DFT results

Calculations on wurtzite AlN with Lu on 25% of the cation sites (stress-free, one quasi-random Al36Lu12N48 cell) with HSE06 on r2SCAN+rVV10 geometries (remark: this method missed its lab check) yield a theoretical E_gap (counting any defect levels) of 4.50 eV.

With RPBE//rev-vdW-DF2, we obtain for Al(N(CH3)2)2(EtCp) adsorbed on Al/Ir-terminated IrAl(110) (remark: the same calculation in rev-vdW-DF2 missed its lab check) a ΔE_ads (negative for stable adsorption) of -1.00 eV and a formation energy ΔEf with respect to solid aluminum and gaseous CH₄, NH₃ and H₂ of 11.48 eV.

With ωB97X-D3(BJ), we obtain for gaseous Ta(NH2)2⁺ (triplet, cation of: diamidotantalum) (remark: a ground state's spin is unsure) a Hirshfeld charge of the tantalum atom of 0.90 e, a sum of Hirshfeld atomic charges within each amido ligand of 0.05 e, a Hirshfeld spin density on Ta of 1.95 and a Hirshfeld spin population on each NH2 ligand of 0.03.

With transition-state theory on HSE06-D3(BJ)//r2SCAN+rVV10, we obtain for tetrakis(dimethylamido)hafnium adsorbed on a full inhibitor layer of dichlorodimethylsilane (bound by SiMe2Cl2 + H* → SiC2H6Cl* + HCl; 2.6 per nm²) on amorphous Si3N4 with 4.3 NH2 and 4.3 NH per nm² (1.16 nm² cell) (remark: not checked against measurements; one patch of a glass that a learned potential made; the slab has a lower form; with estimated vibrations) an Arrhenius E_des for intact molecular desorption at 250 °C of 0.71 eV, a lg(k_des/s⁻¹), molecular desorption, T = 150 °C of 10.6 and a lg(k_des/s⁻¹), molecular desorption, T = 250 °C of 12.3.